Computed values

| compound | space group | system | functional | remark | result |
|---|---|---|---|---|---|
| (0 1 0)-oriented BaIn surface | Cmcm | thickness t = 18.7 Å | PBEsol | - | specific surface energy 0.40 J/m2 |
| Al₇P₄Sb₃ | R3 | neutral vacant Al site (site 1 of 3), 42-atom supercell, elemental reference states | PBEsol | - | defect formation energy 4.30 eV |
| Hf₃RhCo₂Al₃ | P-62m | - | MGGAC | - | density of states N(E) averaged over approximately EF ± 0.2 eV 0.598 states/eV per atom |
| ScCu4P2 | R-3m | (11-20) surface, 5.9 Å film | r2SCAN | - | density of states N(E) averaged over approximately EF ± 0.2 eV 0.419 states/eV per atom |
| (1 0 0)-oriented RbMgBi surface | P4/nmm | thickness t = 12.4 Å | LDA | doubtful: it includes the strain energy of another functional's geometry | specific surface energy 0.46 J/m2 |
| FrK2F3 | P-3m1 | Cl substituting for F (next to 6 K), 16.7% Cl | PBEsol | - | theoretical largest gap near EF 4.246 eV; theoretical energy separation between the highest filled and lowest empty states 4.246 eV |
| LaY₃N₄ | Pm-3m | - | LDA | doubtful: it includes the strain energy of another functional's geometry | ΔH_mix relative to LaN (Fm-3m) and YN (Fm-3m) 87.70 meV atom⁻¹ |
| Mn₃FeCo₁₀ | Pm | - | HSE06 | - | magnetization M 2.21 Bohr magnetons per atom |
| Ir₃Rh₂ | I4/mmm | Mn replacing Rh, sublattice concentration 1/10 | HSE06 | - | density of states N(E) averaged over approximately EF ± 0.4 eV 0.769 states/eV per atom; spin polarisation near the Fermi level 2.85 %; total spin moment ms of the cell 3.727 μ_B; highest spin magnetic moment among all atomic sites 4.188 μ_B |
| (1 0 0)-oriented CuBiS₂ surface | Fdd2 | thickness t = 7.6 Å | r2SCAN | - | electron affinity (EA) 3.36 eV |
| CsFeF3 | Pm-3m | - | PBEsol+DMFT | - | maximum long-time d-shell magnetic moment in the paramagnetic phase 3.925 μ_B; max. instantaneous d moment 3.935 μ_B |
| PdCoSb₄ | P2₁/c | - | MACE-MPA-0 (machine-learned potential) | - | θD^el 245.6 K |
| Al₈As₃Sb₅ | Pm | neutral vacant Al site (site 4 of 6), 64-atom host supercell | TASK | doubtful: the moment doesn't fit the electron count, so bands are partly filled on this k-mesh | theoretical largest gap near EF 1.196 eV; theoretical energy separation between the highest filled and lowest empty states 0.000 eV |
| A15 V3Pd | Pm-3n | - | HSE06 | - | density of states N(E) averaged over approximately EF ± 0.4 eV 0.900 states/eV per atom |
| NaPoSe2 | I41/amd | (001) surface, 11.9 Å film | AM05 | doubtful: it includes the strain energy of another functional's geometry | specific surface energy 0.35 J/m2 |
| SrBi₂S₄ | Cmcm | O replacing S (next to 4 Bi), sublattice concentration 1/16 | r2SCAN | doubtful: the cell's symmetry or starting geometry may have kept it from a lower structure | theoretical largest gap near EF 1.195 eV; theoretical energy separation between the highest filled and lowest empty states 1.195 eV |